| formula | symmetry | system | theory | remark | result | expt. |
|---|---|---|---|---|---|---|
| CuNb3 | P4/nmm | - | r2SCAN | - | net magnetization 0.0 μB per atom | - |
| PtRh3Y3LaSbTe3(1 0 0) | Amm2 | - | r2SCAN | may be polar | surface energy 1.0 J m⁻² | - |
| TcMnO3 | Pnma | - | r2SCAN+U | - | ρ 6.21 g/cm³; decomposition energy ΔEd (compound minus competing phases) 11 meV/atom | - |
| ZnMg4S5 | P3m1 | temperature: 300, grain: 20 | Boltzmann equation in PET-MAD, on a structure that the potential relaxed and DFT didn't | - | direction-averaged κL for 20 nm grains at 300 K from the phonon BTE with an MLIP 1.67 W/(m·K) | - |
| AlLiO2(01-15) | R-3m | alternative termination | r2SCAN | perhaps lowered by a distortion | surface energy 0.5 J m⁻² | - |
| TaCuSi | P-62m | - | r2SCAN | - | net magnetization 0.0 μB per atom | - |
| GeNb2Te4 | P-1 | temperature: 300 | r2SCAN+rVV10 | - | lattice thermal conductivity along the most conductive direction at 300 K (BTE, r2SCAN) 13.62 W/(m·K); directionally averaged lattice thermal conductivity κl at 300 K for a monoisotopic composition (Peierls–Boltzmann equation, r2SCAN) 9.53 W/(m·K); 4ph scattering rate Γ_4ph normalised by the total rate for heat-carrying modes at 300 K (BTE with r2SCAN force constants) 2.3 %; Λ50 at 300 K (phonon BTE, r2SCAN) 90.9 nm; r2SCAN phonon thermal conductivity in the a direction at 300 K from Boltzmann transport theory 2.55 W/(m·K); phonon thermal conductivity along b at 300 K from r²SCAN Boltzmann transport calculations 12.85 W/(m·K) | - |
| CdSiO3 | P21/c | - | r2SCAN+rVV10 | - | ρ 4.98 g/cm³; decomposition energy ΔEd (compound minus competing phases) -4 meV/atom; cohesive energy 5.34 eV/atom | density = 4.928 g/cm³ |
| TaHf2N3 | P63/mmc | - | r2SCAN | - | mean atomic volume 11 A^3/atom | - |
| W2Nb3Ti3O16 | P-1 | - | optB86b-vdW | - | mean atomic volume 11 A^3/atom | - |
| Cd3MgSe4 | P-43m | temperature: 300 | r2SCAN+rVV10 | - | c-axis lattice thermal conductivity at 300 K from the Boltzmann transport equation with r2SCAN 4.76 W/(m·K) | - |
| MgSb2Se4 | R-3m | - | r2SCAN | - | mean atomic volume 26 A^3/atom | - |
| TiCu7 | Fm-3m | - | r2SCAN | - | net magnetization 0.1 μB per atom | - |
| In3AlGeSiAs4 | Pmn21 | - | HSE06 | - | calculated lowest direct bandgap 1.08 eV | - |
| TiMnO3-II(11-20) | - | - | r2SCAN+U | - | surface energy 1.3 J m⁻² | - |
| Ba4ZrP4O16 | R-3m | - | r2SCAN | - | formation energy from the elements -3.1 eV/atom | - |
| BiSnSb2 | R3m | - | r2SCAN+rVV10 | - | mean atomic volume 31 A^3/atom | - |
| AlSc4B4N3 | R-3m | - | PBEsol | - | rigidity modulus 133 GPa; Young modulus 324 GPa | - |
| ε-Cu3Sn | Pmmn | (201) surface | r2SCAN | - | surface energy 0.9 J m⁻² | - |
| ZnYAsO | R-3m | temperature: 300 | Boltzmann equation in PET-MAD, on a structure that the potential relaxed and DFT didn't | - | mean lattice thermal conductivity κL at 300 K (BTE, machine learning potential) 5.34 W/(m·K); phonon thermal conductivity in the direction of highest conductivity at 300 K from Boltzmann transport calculations with an ML potential 6.00 W/(m·K); lattice contribution to the thermal conductivity at 300 K, minimized over direction (Boltzmann equation, ML interatomic potential) 4.01 W/(m·K); κL,max/κL,min at 300 K (MLIP, BTE) 1.49; direction-averaged LTC in the isotopically pure limit at 300 K (MLP-based phonon BTE) 5.39 W/(m·K); mean relative phonon linewidth at 300 K (BTE, machine-learning potential) 2.70 % | - |
| GaSiSe | R-3m | temperature: 300 | r2SCAN+rVV10 | - | largest principal value of the lattice thermal conductivity tensor at 300 K from r²SCAN with van der Waals interactions 33.6 W/(m·K); directionally averaged lattice thermal conductivity κl at 300 K for a monoisotopic composition (Peierls–Boltzmann equation, r2SCAN) 25.30 W/(m·K); 4ph scattering rate Γ_4ph normalised by the total rate for heat-carrying modes at 300 K (BTE with r2SCAN force constants) 10.0 %; Λ50 at 300 K (phonon BTE, r2SCAN) 158.2 nm; r2SCAN phonon thermal conductivity in the a direction at 300 K from Boltzmann transport theory 33.61 W/(m·K); phonon thermal conductivity along b at 300 K from r²SCAN Boltzmann transport calculations 33.61 W/(m·K) | - |
| AlCrB | Cmcm | - | r2SCAN | - | mean atomic volume 10 A^3/atom | - |
| SnScP2(0001) | R-3m | - | r2SCAN | - | E_vac − EF 4.6 eV | - |
| VBiO4 | Pnc2 | - | r2SCAN | - | rigidity modulus 25 GPa; Young modulus 66 GPa | - |
| Ni8Fe | C2/m | - | r2SCAN | - | maximum magnetic moment on an individual atom 3.11 μ_B; spontaneous magnetization 1.06 T; abs(P(EF)) 65 %; FM stabilisation energy against the most favourable competing order 49 meV per magnetic atom | - |
| Mg2Sc2O | Fd-3m | - | r2SCAN+rVV10 | - | net magnetization 0.0 μB per atom | - |
| Nb7N8 | Fm-3m | - | r2SCAN | - | ρ 7.64 g/cm³; decomposition energy ΔEd (compound minus competing phases) 146 meV/atom; cohesive energy 6.71 eV/atom; total density of states (TDOS) at EF 0.50 per eV per atom | - |
| Sc2SnSbTe2 | P-4m2 | (111) surface | r2SCAN+rVV10 | - | surface energy 0.6 J m⁻² | - |
| SnZrO3 | R-3 | gap: HSE06, wavelength: 193, period: 100, width: 30, height: 150 | Meep, on r2SCAN with the gap of HSE06 | - | extinction ratio of the wire grid at 193 nm 46.3 dB; TM transmittance of the wire-grid polarizer at 193 nm 28 % | - |
| Ti4N3 | P2/c | (121) surface | r2SCAN | - | E_vac − EF 3.1 eV | - |
| CaTiO2 | P63/mmc | - | HSE06 | - | net magnetization 0.0 μB per atom | - |
| Fe2MnGe2 | Pmma | - | r2SCAN+DMFT at 600 K with a fixed double counting, paramagnetic, from the conductivity under 0.5 eV | - | DMFT plasma frequency from the optical conductivity below 0.5 eV 3.86 eV | - |